Calculated properties

## melilite-type K2CoV2O7
r2SCAN+U results
2p orbital population per O atom (occupied states): 4.9
barycentre of the filled part of the O 2p band referenced to the valence band edge Ev: -2.96 eV

## Mn23B6 in Fm-3m
r²SCAN results
3d orbital population per Mn atom (occupied states): 5.7
DOS-weighted average of E − EF over occupied Mn 3d states: -2.83 eV
2p orbital population per B atom (occupied states): 2.9
DOS-weighted average of E − EF over occupied B 2p states: -3.93 eV

## LiScHfS4 in Imma
r²SCAN results
3d orbital population per Sc atom (occupied states): 1.6
5d orbital population per Hf atom (occupied states): 2.5
3p orbital population per S atom (occupied states): 4.8
barycentre of the filled part of the S 3p band referenced to the valence band edge Ev: -2.09 eV

## LaZnAl3 in I-4m2
r²SCAN results
5d orbital population per La atom (occupied states): 2.4
DOS-weighted average of E − EF over occupied La 5d states: -2.47 eV
4f orbital population per La atom (occupied states): 0.2
DOS-weighted average of E − EF over occupied La 4f states: -1.60 eV
3d orbital population per Zn atom (occupied states): 9.9
DOS-weighted average of E − EF over occupied Zn 3d states: -7.87 eV

## AgCoPO4 in P-1
r2SCAN+U results
4d orbital population per Ag atom (occupied states): 9.9
barycentre of the filled part of the Ag 4d band referenced to the valence band edge Ev: -1.95 eV
3d orbital population per Co atom (occupied states): 7.2
barycentre of the filled part of the Co 3d band referenced to the valence band edge Ev: -3.03 eV
3p orbital population per P atom (occupied states): 1.0
barycentre of the filled part of the P 3p band referenced to the valence band edge Ev: -6.38 eV

## Ta12Sn3Bi in Pmmm
r²SCAN results
5d orbital population per Ta atom (occupied states): 4.1
DOS-weighted average of E − EF over occupied Ta 5d states: -1.89 eV
5s orbital population per Sn atom (occupied states): 1.2
DOS-weighted average of E − EF over occupied Sn 5s states: -8.61 eV
5p orbital population per Sn atom (occupied states): 3.0
DOS-weighted average of E − EF over occupied Sn 5p states: -3.57 eV

## ScZrGaAl in P2/m
r²SCAN results
4p orbital population per Ga atom (occupied states): 2.3
DOS-weighted average of E − EF over occupied Ga 4p states: -2.65 eV
3p orbital population per Al atom (occupied states): 2.3
DOS-weighted average of E − EF over occupied Al 3p states: -2.65 eV

## WPd12In3 in P4/mmm
r²SCAN results
5p orbital population per In atom (occupied states): 1.9
DOS-weighted average of E − EF over occupied In 5p states: -3.65 eV

## C6H18Cl2CoN18O4 in P1
r2SCAN+rVV10 results
3d orbital population per Co atom (occupied states): 7.5
barycentre of the filled part of the Co 3d band referenced to the valence band edge Ev: -1.46 eV
2p orbital population per C atom (occupied states): 1.9
barycentre of the filled part of the C 2p band referenced to the valence band edge Ev: -7.02 eV
2p orbital population per O atom (occupied states): 4.6
barycentre of the filled part of the O 2p band referenced to the valence band edge Ev: -5.54 eV

## C6H5N3O4 in P-1
r2SCAN+rVV10 results
2p orbital population per C atom (occupied states): 2.8
barycentre of the filled part of the C 2p band referenced to the valence band edge Ev: -4.61 eV
1s orbital population per H atom (occupied states): 0.6
barycentre of the filled part of the H 1s band referenced to the valence band edge Ev: -6.10 eV
2p orbital population per O atom (occupied states): 4.4
barycentre of the filled part of the O 2p band referenced to the valence band edge Ev: -3.38 eV

## TlGa3I8 in C2/m
r2SCAN+rVV10 results
6s orbital population per Tl atom (occupied states): 2.0
barycentre of the filled part of the Tl 6s band referenced to the valence band edge Ev: -4.53 eV
6p orbital population per Tl atom (occupied states): 0.8
4s orbital population per Ga atom (occupied states): 1.4
barycentre of the filled part of the Ga 4s band referenced to the valence band edge Ev: -5.43 eV
4p orbital population per Ga atom (occupied states): 1.5

## TaNb14Ru in P4/mmm
r²SCAN results
5d orbital population per Ta atom (occupied states): 3.9
DOS-weighted average of E − EF over occupied Ta 5d states: -1.69 eV
4d orbital population per Nb atom (occupied states): 4.2
DOS-weighted average of E − EF over occupied Nb 4d states: -1.72 eV
4d orbital population per Ru atom (occupied states): 7.2
DOS-weighted average of E − EF over occupied Ru 4d states: -2.59 eV

## Y2W4Al3C3 in C2/c
r²SCAN results
4d orbital population per Y atom (occupied states): 2.2
DOS-weighted average of E − EF over occupied Y 4d states: -2.87 eV
5d orbital population per W atom (occupied states): 4.8
DOS-weighted average of E − EF over occupied W 5d states: -3.43 eV
3p orbital population per Al atom (occupied states): 2.4
DOS-weighted average of E − EF over occupied Al 3p states: -3.28 eV

## CaMg2Al in Cmcm
r²SCAN results
3p orbital population per Al atom (occupied states): 3.8
DOS-weighted average of E − EF over occupied Al 3p states: -1.72 eV

## LaPt3Sn in I4mm
r²SCAN results
5s orbital population per Sn atom (occupied states): 1.4
DOS-weighted average of E − EF over occupied Sn 5s states: -8.24 eV
5p orbital population per Sn atom (occupied states): 2.6
DOS-weighted average of E − EF over occupied Sn 5p states: -3.75 eV

## C15H16N2S in P-1
r2SCAN+rVV10 results
2p orbital population per C atom (occupied states): 2.8
barycentre of the filled part of the C 2p band referenced to the valence band edge Ev: -4.77 eV
1s orbital population per H atom (occupied states): 0.6
barycentre of the filled part of the H 1s band referenced to the valence band edge Ev: -5.57 eV
2p orbital population per N atom (occupied states): 3.7
barycentre of the filled part of the N 2p band referenced to the valence band edge Ev: -6.07 eV

## RbLiSO3·2H2O in Cm
r²SCAN results
4p orbital population per Rb atom (occupied states): 6.0
barycentre of the filled part of the Rb 4p band referenced to the valence band edge Ev: -9.70 eV
1s orbital population per H atom (occupied states): 0.4
barycentre of the filled part of the H 1s band referenced to the valence band edge Ev: -7.65 eV
3p orbital population per S atom (occupied states): 2.1
barycentre of the filled part of the S 3p band referenced to the valence band edge Ev: -5.06 eV

## C9H14N2O4Pt in P-1
r2SCAN+rVV10 results
2p orbital population per C atom (occupied states): 2.7
barycentre of the filled part of the C 2p band referenced to the valence band edge Ev: -5.38 eV
2p orbital population per O atom (occupied states): 4.7
barycentre of the filled part of the O 2p band referenced to the valence band edge Ev: -3.85 eV

## CsRb3Th2Te6 in C2/m
r2SCAN+rVV10 results
5p orbital population per Cs atom (occupied states): 6.0
barycentre of the filled part of the Cs 5p band referenced to the valence band edge Ev: -7.85 eV
4p orbital population per Rb atom (occupied states): 6.0
barycentre of the filled part of the Rb 4p band referenced to the valence band edge Ev: -11.13 eV
6d orbital population per Th atom (occupied states): 2.4
5f orbital population per Th atom (occupied states): 0.6

## FeCo2 in C2/m
r²SCAN results
3d orbital population per Fe atom (occupied states): 6.7
DOS-weighted average of E − EF over occupied Fe 3d states: -3.24 eV
3d orbital population per Co atom (occupied states): 7.7
DOS-weighted average of E − EF over occupied Co 3d states: -3.10 eV

## Sc2Ir4GaAl in P4/mmm
r²SCAN results
4p orbital population per Ga atom (occupied states): 2.4
DOS-weighted average of E − EF over occupied Ga 4p states: -4.53 eV
3p orbital population per Al atom (occupied states): 2.3
DOS-weighted average of E − EF over occupied Al 3p states: -4.48 eV

## Ru(CO)6(BF4)2 in I4/m
r2SCAN+rVV10 results
4d orbital population per Ru atom (occupied states): 7.0
barycentre of the filled part of the Ru 4d band referenced to the valence band edge Ev: -1.88 eV
2p orbital population per B atom (occupied states): 0.8
barycentre of the filled part of the B 2p band referenced to the valence band edge Ev: -3.98 eV
2p orbital population per C atom (occupied states): 2.0
barycentre of the filled part of the C 2p band referenced to the valence band edge Ev: -4.25 eV

## Rb(O2)F2 in P-1
r2SCAN+rVV10 results
4p orbital population per Rb atom (occupied states): 6.0
barycentre of the filled part of the Rb 4p band referenced to the valence band edge Ev: -6.91 eV
2p orbital population per O atom (occupied states): 3.5
barycentre of the filled part of the O 2p band referenced to the valence band edge Ev: -6.14 eV
2p orbital population per F atom (occupied states): 5.6
barycentre of the filled part of the F 2p band referenced to the valence band edge Ev: -0.59 eV

## C6H4MoN6O8Zn2 in I-42m
r2SCAN+rVV10 results
2p orbital population per O atom (occupied states): 4.6
barycentre of the filled part of the O 2p band referenced to the valence band edge Ev: -2.65 eV
2p orbital population per N atom (occupied states): 3.2
barycentre of the filled part of the N 2p band referenced to the valence band edge Ev: -5.24 eV
1s orbital population per H atom (occupied states): 0.7
barycentre of the filled part of the H 1s band referenced to the valence band edge Ev: -6.27 eV